| compound | symmetry | case | method | remark | isotropic ²⁹Si hyperfine parameter A_iso [MHz] | silicon-29 dipolar hyperfine coupling constant (A∥ − A_iso)/2 [MHz] |
|---|---|---|---|---|---|---|
| 4H-SiC | P63mc | S on C's site next to a vacancy of Si, 4H polytype, charge 0, spin 1, on the hexagonal site of C and the hexagonal site of Si, about Cs symmetry, nucleus: Si with 4 C at 1.83 to 1.90 Å, 1.83 Å from the atom with the most spin, mean of 2 alike | DD-PBE0 on HSE06 geometries | the isotropic part lacks core polarization | 12.0 | -0.09 |
| diamond cubic elemental silicon | - | Ca interstitial defect (Ca_i), charge 0, spin 1, about C3v symmetry, nucleus: Si with 4 Si at 2.33 to 2.49 Å and 1 Ca at 2.82 Å, 2.82 Å from the atom with the most spin, mean of 3 alike | r2SCAN on HSE06 geometries | probably depends on the cell's size; rough, as it's sensitive to the k-mesh; the isotropic part lacks core polarization | -1.16 | -2.38 |